ordered Sc0.625Ga0.375N (space group Pmmm, No. 47)
functional: AM05
remark: doubtful: it includes the strain energy of another functional's geometry
ΔH_f: -1.45 eV atom⁻¹